Ba2AgZnSn2 (P-6m2, #187) was studied in r²SCAN, where its mean Bader basin volume (Ba) equals 30.3 Å³, its mean Bader basin volume (Ag) equals 29.2 Å³, its mean Bader basin volume (Zn) equals 25.2 Å³ and its mean Bader basin volume (Sn) equals 40.0 Å³.
PdZnInGa (I4mm) was studied in r²SCAN, where its states at the Fermi level equals 0.37 per eV per atom.
Within r2SCAN+U, Mn3VO8 (Cmc21) is found to have a computed band gap of 0.96 eV.
La2PdRhO6 (C2/m, #12) was studied in r²SCAN, where its mean Bader charge (La) equals 2.13 e, its mean Bader charge (Pd) equals 0.88 e, its mean Bader charge (Rh) equals 1.59 e and its mean Bader charge (O) equals -1.12 e.